Calculated properties

Calculations on Rh at a substitutional site in niobium (Im-3m) with PBEsol on r2SCAN geometries (remark: not checked against measurements) yield an E_sol(Rh) vs. bulk Rh of -1.29 eV. With PBEsol on r2SCAN geometries, we obtain for the Ir interstitial in molybdenum disilicide (I4/mmm) (remark: not checked against measurements; may not be converged with the cell's size) an E_sol(Ir) vs. bulk Ir of 4.49 eV. Calculations on Ag substituting for Ru in Ru2Al3 (I4/mmm) (chemical-potential range limited by precipitation of the pure elements or by vacancies forming spontaneously, without other compounds as competing phases) with optB86b-vdW on r2SCAN geometries (remark: not checked against measurements) yield a defect formation energy of dissolved Ag, Ru-rich chemical potentials, bulk Ag reference of 1.41 eV and a defect formation energy of dissolved Ag, Al-rich chemical potentials, bulk Ag reference of -0.27 eV. Calculations on the Y interstitial in Ta4N5 (I4/m) with DFT-r2SCAN (remark: not checked against measurements) yield an E_sol(Y) vs. bulk Y of 0.09 eV. With DD-PBE0 on r2SCAN geometries, we obtain for an extra Rh atom in amorphous silicon oxycarbide with 9% C and no H (charge -1, Fermi level at mid-gap, mean over cells' lowest sites) (remark: not checked against measurements; the glass is a bond-switching model) an insertion energy relative to an isolated Rh atom of -0.86 eV. With optB86b-vdW on r2SCAN geometries, we obtain for vanadium substituting for Si in titanium disilicide (Cmcm) (lowest of the nonequivalent sites, elemental-reference or zero-vacancy-energy bounds for the rich limits, equilibrium with other compounds disregarded) (remark: not checked against measurements) a defect formation energy of dissolved V, Ti-rich chemical potentials, bulk V reference of -0.20 eV and a defect formation energy of dissolved V, Si-rich chemical potentials, bulk V reference of 0.64 eV. With PBEsol on rescaled r2SCAN geometries, we obtain for N trapped at a vacancy of Hf in hafnium diboride (P6/mmm) (vacancy creation plus N insertion beside 2 B, NH3 dissociating to supply N and give off H2, removed Hf at the pure element's chemical potential) (remark: not checked against measurements) an energy of solution ΔE_sol (ZPE not included) of 8.67 eV and a ZPE-corrected solution energy (ZPE from r2SCAN) of 8.25 eV. Calculations on an extra Ru atom in amorphous CaMgSi2O6 (charge 0, mean over cells' lowest sites) with r2SCAN+rVV10 on r2SCAN geometries (remark: not checked against measurements; a learned potential made the glass) yield an E_sol vs. bulk Ru of 3.87 eV and an insertion energy relative to an isolated Ru atom of -2.80 eV. Calculations on one extra Sn atom in phosphosilicate glass whose P:Si atomic ratio is 1:8 (total charge +3, E_F halfway between the band edges, sample mean over cells with the metal at each cell's lowest-energy site) with r2SCAN+rVV10 on r2SCAN geometries (remark: not checked against measurements; the glass is a bond-switching model; charge or spin leaves the guest in some cells) yield an E_sol vs. bulk Sn of 6.16 eV and an insertion energy relative to an isolated Sn atom of 2.77 eV. With r2SCAN+rVV10 on rescaled r2SCAN geometries, we obtain for C trapped at a vacancy of Mo in MoP (P-6m2) (C next to 3 P and 1 Mo, including the vacancy's formation, C taken from CH4 with release of H2, removed Mo referred to the pure element) (remark: not checked against measurements) an energy of solution ΔE_sol (ZPE not included) of 5.78 eV and a ZPE-corrected solution energy (ZPE from r2SCAN) of 5.24 eV. With RPBE on rescaled r2SCAN geometries, we obtain for He trapped at a vacancy of Al in OsAl (Pm-3m) (7 Al and 7 Os around He, one Os relocated from its own site to the Al sublattice, vacancy creation counted, references He(g) and pure Al) (remark: not checked against measurements) an energy of solution ΔE_sol (ZPE not included) of 4.64 eV and a ZPE-corrected solution energy (ZPE from r2SCAN) of 4.73 eV. With r2SCAN+rVV10 on rescaled r2SCAN geometries, we obtain for F trapped at a vacancy of N in Ti2AlN (P63/mmc) (F coordination: 6 Ti, incl. E_f(V_N) vs. elemental N, F source: F2 gas) (remark: not checked against measurements) an energy of solution ΔE_sol (ZPE not included) of 1.25 eV and a ZPE-corrected solution energy (ZPE from r2SCAN) of 1.28 eV. With DFT-r2SCAN, we obtain for bismuth interstitial in amorphous TiB2 (largest-void insertion with ionic relaxation, mean of the per-site values) (remark: not checked against measurements; a learned potential made the glass; the glass settled further at some sites; an estimate, as the glass settled further at some sites) an E_sol vs. bulk Bi of 2.94 eV. With r2SCAN+rVV10 on r2SCAN geometries, we obtain for an extra Rh atom in amorphous MgAl2O4 (charge 0, mean over cells' lowest sites) (remark: not checked against measurements; a learned potential made the glass) an E_sol vs. bulk Rh of 3.33 eV and an insertion energy relative to an isolated Rh atom of -2.46 eV. Calculations on vanadium substituting for Ta in tantalum carbide (Fm-3m) (chemical-potential range limited by precipitation of the pure elements or by vacancies forming spontaneously, without other compounds as competing phases) with RPBE on r2SCAN geometries (remark: not checked against measurements) yield a defect formation energy of dissolved V, Ta-rich chemical potentials, bulk V reference of -0.41 eV and a defect formation energy of dissolved V, C-rich chemical potentials, bulk V reference of -0.82 eV. Calculations on O trapped at a vacancy of C in dimolybdenum carbide (Pbcn) (vacancy creation plus O insertion beside 6 Mo, H2O dissociating to supply O and give off H2, removed C at the pure element's chemical potential) with RPBE on rescaled r2SCAN geometries (remark: not checked against measurements) yield an energy of solution ΔE_sol (ZPE not included) of 2.21 eV and a ZPE-corrected solution energy (ZPE from r2SCAN) of 1.98 eV. Calculations on one extra Y atom in carbon-doped silicon oxide (SiCOH) with a 1:3 methyl-to-Si ratio (total charge +1, E_F halfway between the band edges, sample mean over cells with the metal at each cell's lowest-energy site) with DD-PBE0 on r2SCAN geometries (remark: not checked against measurements; the glass is a bond-switching model) yield an insertion energy relative to an isolated Y atom of -5.23 eV. With RPBE on r2SCAN geometries, we obtain for Ir substituting for Si in trimolybdenum silicide (Pm-3n) (remark: not checked against measurements) a defect formation energy of dissolved Ir, chemical potentials fixed by bulk Ir and bulk Si of 0.99 eV. Calculations on one extra Ag atom in phosphosilicate glass whose P:Si atomic ratio is 1:8 (total charge -1, E_F halfway between the band edges, sample mean over cells with the metal at each cell's lowest-energy site) with HSE06 on r2SCAN geometries (remark: not checked against measurements; the glass is a bond-switching model) yield an insertion energy relative to an isolated Ag atom of 1.50 eV. Calculations on Au substituting for Si in rhodium silicide (Pnma) with optB86b-vdW on r2SCAN geometries (remark: not checked against measurements) yield a defect formation energy of dissolved Au, chemical potentials fixed by bulk Au and bulk Si of 3.15 eV. With DFT-r2SCAN, we obtain for P trapped at a vacancy of Al in cobalt aluminide (Pm-3m) (P coordinated by 8 Co and 6 Al, vacancy formation energy included, P referenced to P2 gas and removed Al to elemental Al) (remark: not checked against measurements; run without spin, though r2SCAN would give the crystal moments) an energy of solution ΔE_sol (ZPE not included) of 0.14 eV and a ZPE-corrected solution energy of 0.17 eV. With optB86b-vdW on r2SCAN geometries, we obtain for the Si interstitial in molybdenum monocarbide (P-6m2) (remark: not checked against measurements) an E_sol(Si) vs. bulk Si of 4.60 eV. With PBEsol on rescaled r2SCAN geometries, we obtain for N trapped at a vacancy of Si in tantalum disilicide (P6222) (N coordination: 1 Si + 2 Ta, incl. E_f of the Si vacancy, μ_N from N2(g), μ_Si from elemental Si) (remark: not checked against measurements) an energy of solution ΔE_sol (ZPE not included) of 2.62 eV and a ZPE-corrected solution energy (ZPE from r2SCAN) of 2.64 eV. Calculations on Fe substituting for Al in IrAl (Pm-3m) with optB86b-vdW on r2SCAN geometries (remark: not checked against measurements) yield a defect formation energy of dissolved Fe, chemical potentials fixed by bulk Fe and bulk Al of 1.77 eV. Calculations on Pd at a substitutional site in tungsten (Pm-3n) (lowest-energy inequivalent site) with PBEsol on r2SCAN geometries (remark: not checked against measurements) yield an E_sol(Pd) vs. bulk Pd of 0.40 eV. Calculations on Ge substituting for Ni in nickel disilicide (Fm-3m) (chemical-potential range limited by precipitation of the pure elements or by vacancies forming spontaneously, without other compounds as competing phases) with RPBE on r2SCAN geometries (remark: not checked against measurements) yield a defect formation energy of dissolved Ge, Ni-rich chemical potentials, bulk Ge reference of 3.60 eV and a defect formation energy of dissolved Ge, Si-rich chemical potentials, bulk Ge reference of 2.66 eV. Calculations on Os substituting for Al in Ta2AlC (P63/mmc) with optB86b-vdW on r2SCAN geometries (remark: not checked against measurements) yield a defect formation energy of dissolved Os, chemical potentials fixed by bulk Os and bulk Al of 1.17 eV. Calculations on vanadium substituting for Ir in iridium monosilicide (Pnma) (chemical-potential range limited by precipitation of the pure elements or by vacancies forming spontaneously, without other compounds as competing phases) with RPBE on r2SCAN geometries (remark: not checked against measurements) yield a defect formation energy of dissolved V, Ir-rich chemical potentials, bulk V reference of 0.66 eV and a defect formation energy of dissolved V, Si-rich chemical potentials, bulk V reference of -0.66 eV. With r2SCAN on r2SCAN+rVV10 geometries, we obtain for one H2 molecule in amorphous-phase Na2Si2O5 (at the minimum-energy site of one simulation cell, centre 2.38 Å from the closest atom of the guest-free glass, closest contact H···O = 2.15 Å) (remark: not checked against measurements; a learned potential made the glass) an energy of solution from the gas phase (negative if energetically favourable) of -0.07 eV. With PBE0-D3(BJ) on r2SCAN+rVV10 geometries, we obtain for one H2O molecule in amorphous-phase TiSi2O6 (at the minimum-energy site of one simulation cell, centre 2.28 Å from the closest atom of the guest-free glass, closest contact H···O = 1.63 Å) (remark: not checked against measurements; a learned potential made the glass; bonds of the glass change) an energy of solution from the gas phase (negative if energetically favourable) of -1.31 eV. With r2SCAN+rVV10 on rescaled r2SCAN geometries, we obtain for He trapped at a vacancy of Co in cobalt disilicide (Fm-3m) (He coordinated by 8 Si and 5 Co, vacancy formation energy included, He referenced to He gas and removed Co to elemental Co) (remark: not checked against measurements; a site further from the vacancy may bind it more) an energy of solution ΔE_sol (ZPE not included) of 4.15 eV and a ZPE-corrected solution energy (ZPE from r2SCAN) of 4.28 eV. Calculations on one NO molecule in amorphous SiO2 (low density) (at the minimum-energy site of one simulation cell, centre 3.27 Å from the closest atom of the guest-free glass, closest contact N···O = 3.06 Å) with PBE0-D3(BJ) on r2SCAN+rVV10 geometries (remark: not checked against measurements; the glass is a bond-switching model; the search can miss sites where the gas takes an electron or reacts) yield an energy of solution from the gas phase (negative if energetically favourable) of -0.30 eV.